First-principles data

WPt (space group Amm2), neutral Pt-on-W antisite (next to 8 Pt and 4 W), 36-atom cell
functional: DFT (r2SCAN)
mean outward shift of the defect site's first shell of neighbours: 0.015 Å
largest shift of a host atom: 0.053 Å

BaCaSn2O6 (space group Pmn2_1), N on the O site (N(O)) (site 1 of 4), substitution level 1/24
functional: hybrid DFT (HSE06)
remark: doubtful
theoretical widest gap near the Fermi level: 2.529 eV

CdAl4P4Se (space group R3m), neutral P vacancy (V(P)) (site 2 of 4), vs. pure elements, 40 atoms/cell
functional: rev-vdW-DF2
remark: doubtful: it includes the strain energy of another functional's geometry
defect formation energy: 3.98 eV

CsVAs2S7 (space group C2)
functional: hybrid DFT (HSE06)
energy of formation: -0.60 eV/atom

TaMo10 (space group C2/m)
functional: DFT (r2SCAN)
volume: 15.8 Å³/atom

Y2PdGa7 (space group P4mm), neutral Ga self-interstitial (Ga(i)), vs. pure elements, 30 atoms/cell
functional: DFT (PBEsol)
defect formation energy: 2.06 eV

FeSi2 (space group P4/mmm), Ru substituting for Si, 1 in 16
functional: optB88-vdW
substitution energy: 0.68 eV

TiTaNbIr (space group F-43m), (110) surface, d_slab = 8.9 Å
functional: hybrid DFT (HSE06)
remark: doubtful: it includes the strain energy of another functional's geometry
surface energy: 2.57 J/m2